First-principles data

| Crystal | Space group | System | Method | Remark | Result |
|---|---|---|---|---|---|
| CsBC7 | Amm2 | - | PBE+D3 | - | formation energy -0.19 eV per atom |
| SnSSe | P3m1 | two-dimensional (2D) nanosheet, 2 layers | PBE+D3(BJ) | - | electron affinity 5.10 eV |
| chalcopyrite BeSiAs2 | I-42d | - | PBEsol | - | volume 18.8 Å³ per atom |
| B2 PtAl | Pm-3m | (110) surface, 15.3 Å film | SevenNet-l3i5 (machine-learned potential) | - | surface energy 0.84 J/m² |
| TlF-I | - | two-dimensional (2D) nanosheet, 2 layers | PBE | - | electron affinity 2.19 eV |
| ordered In0.5Al0.5Sb(11-20) surface | P3m1 | 11.2 Å film | LDA | - | ionization potential 4.95 eV |
| SnGe3Si2N8 | Pm | substitutional indium impurity at the germanium site (site 2 of 3), 1 in 6 | PBE | - | calculated widest gap near the Fermi level 1.958 eV; calculated gap between filled and empty levels 0.000 eV |
| VMoO5 | P4/n | sheet, 2 layers | r²SCAN+D3(BJ) | - | cleavage energy 0.73 J/m² |
| CoAuIn2Al2 | R-3m | - | PBE | - | lowest optical phonon at the zone centre (negative if imaginary) 70.38 cm⁻¹ |
| CaY2Te4 | P2/m | - | PBEsol | - | mean distance from Te to its 4 nearest neighbours 3.068 Å |
| Sc2GaN3 | P-3m1 | (10-10) surface, 10.8 Å film | PBEsol | - | ionization potential 4.35 eV |
| ZrPtSi | Pnma | substitutional iridium impurity at the platinum site, 25% Ir | PBEsol | - | lattice constant a 6.575 Å; lattice constant b 3.886 Å; lattice constant c 7.513 Å; mean distance from the doped site to its 4 nearest neighbours 2.456 Å; change in volume per atom -0.478 % |
| LiCl | R-3m | S substituting for Cl, under +1% of biaxial strain in the (111) plane, 3.7% S | PBEsol | - | net spin moment of the cell 1 μB; largest spin moment on one atom 0.534 μB |
| β-Mn-type Mo3Al2C | - | substitutional silicon impurity at the carbon site, 1 in 4 | PBEsol | - | substitution energy 1.20 eV |
| TiHfCN | P4/mmm | (110) surface, 9.0 Å film | PBE | - | surface energy 1.30 J/m² |
| Ag3AsO4 | P-43n | Ge substituting for As, 1 in 4 | PBEsol | doubtful: it includes the strain energy of another functional's geometry | substitution energy -0.90 eV |